Simulation summary

With WC, we obtain for Pt5Pr (space group P6/mmm) a calculated band gap of 0.0 eV. Calculations on Bi2Pb3Ca2O2 (space group P-4m2) with vdW-DF-cx yield a bulk modulus of 52 GPa. Calculations on InHf4B2P (space group P-6m2) with DFT (PBEsol) yield a formation energy of -0.7 eV per atom. Calculations on ZnAgY4 (space group P4/mmm) with r2SCAN+D3(BJ)+SOC yield a formation energy of -0.2 eV per atom. Calculations on AlGa3N2P2 (space group Cmm2) with DFT (PBEsol) yield an elastic Debye temperature of 511.9 K. With hybrid DFT (HSE06), we obtain for TiHfPtSe6 (space group P312) a calculated smallest direct gap of 1.225 eV. With SevenNet-l3i5 (machine-learned potential), we obtain for Fe2Co3Sn (space group P-3m1) a formation energy of -0.1 eV per atom. With rVV10, we obtain for CuPSe (space group Pnma) (remark: doubtful: it includes the strain energy of another functional's geometry) a formation energy of -0.1 eV per atom. With HISS, we obtain for Pt4LaSr (space group C2/m) a density of states within about 0.4 eV of the Fermi level of 0.488 states/eV per atom. With DFT (r2SCAN), we obtain for CoLu (space group P21/m) a density of states within about 0.4 eV of the Fermi level of 1.003 states/eV per atom and a highest zone-centre vibration of the computed cell of 288.4 cm⁻¹. With revPBE0+SOC, we obtain for Li2KCsTe2 (space group P-3m1) a calculated band gap of 3.9 eV. With DFT (PBEsol), we obtain for Pt4Sb (space group I4/m) a lowest optical phonon at the zone centre (negative if imaginary) of 80.92 cm⁻¹. Calculations on RbCs3N6Br2 (space group P4) with DFT (PBEsol) (remark: doubtful) yield an electron effective mass of 0.69 electron masses. With OFR2, we obtain for Al2NbMo (space group P4/mmm) a density of states within about 0.2 eV of the Fermi level of 0.648 states/eV per atom and a mean Fermi velocity of 5.439 10⁵ m/s. With PET-MAD-S 1.6 (machine-learned potential), we obtain for InAl5P3Bi3 (space group P3m1) an elastic constant C44 of 25.48 GPa, a Poisson's ratio (Hill average) of 0.292, a longitudinal speed of sound in a polycrystal of 4.267 km/s, a transverse speed of sound in a polycrystal of 2.313 km/s and an elastic Debye temperature of 257.0 K. With rVV10, we obtain for BSeCl (space group Amm2) (+1% [010] uniaxial strain) an energy relative to the unstrained cell of 0.132 meV/atom and a uniaxial stress, positive in tension of 0.175 GPa.